According to HSE, Y on the Si site in β-Si3N4 (P6_3/m, no. 176) (most stable configuration of each charge state) (remark: the supercell may bias an open shell's anisotropy; not checked against measurements) has a dE_f/dε_∥ ((001) biaxial strain, tension positive, charge state +1, E_F = E_VBM) of -346 meV/%, a lowest slope of formation energy vs. tensile strain among defect orientations, uniaxial stress along [100], charge +1, Fermi level at the valence band maximum of -271 meV/% and a formation energy change per unit tensile strain under [100] uniaxial stress, highest value over orientations, q = +1, E_F at the valence band maximum of 75 meV/%.

According to DD-r²SCAN, Hf on In's site next to Zn on Ga's site in InGaZnO4 (P2/m) (with its cations ordered, in its lowest form at each charge) (remark: the supercell may bias an open shell's anisotropy; not checked against measurements) has a dE_f/dε_∥ ((001) biaxial strain, tension positive, charge state +1, E_F = E_VBM) of 16 meV/% and a strain sensitivity of the charged-state formation energy at the VBM, q = +1, uniaxial tensile stress along [100], signed per unit tensile strain of -15 meV/%.